amorphous La2Si2O7, one triplet O2 molecule by rev-vdW-DF2 on r²SCAN+rVV10 geometries (remark: not checked against measurements; a learned potential made the glass; the search can miss sites where the gas takes an electron or reacts) -> insertion energy at the most favorable site (from the gas phase, negative when bound, median across 5 cells) 0.15 eV
glassy Sc2O3, one triplet O2 molecule by r²SCAN+rVV10 (remark: not checked against measurements; a learned potential made the glass; the search can miss sites where the gas takes an electron or reacts; in some cells the gas is partly an ion, which semilocal DFT favours, or some of the gas's spin passes to the glass) -> insertion energy at the most favorable site (from the gas phase, negative when bound, median across 5 cells) 1.32 eV, median of the minimum-energy-site solution energies of 5 cells (ZPVE included, free gas as reference, negative means bound) 1.38 eV